Calculations on AcTaO4 (space group I41/a, no. 88) with r2SCAN's bands and phonons, by Fröhlich's formula yield a Fröhlich coupling α of the more strongly coupled carrier, with r2SCAN's phonons of 5.2.